First-principles data

formula	case	functional	remark	log10 of the uptake rate on Mo(110) over that on crystalline HfO2 (250 °C)	log10 of the uptake rate on Mo(110) over that on crystalline HfO2 (400 °C)	log10 of the uptake rate on Mo(110) over that on crystalline HfO2 (550 °C)
bare Mo(110) versus hydroxylated monoclinic HfO2(-111), with 2.3 terminal OH and 2.3 bridging OH per nm²	initial uptake of MoO2Cl2 with no inhibitor, at 10 Pa precursor	transition-state theory on rev-vdW-DF2//r2SCAN+rVV10 (no better than guessing on published processes)	this method missed its lab check on sticking probabilities; first steps on ideal surfaces, not a film's selectivity; this approach missed its lab check on selectivity; uptake on Mo(110) may be too high	0.0	0.0	0.0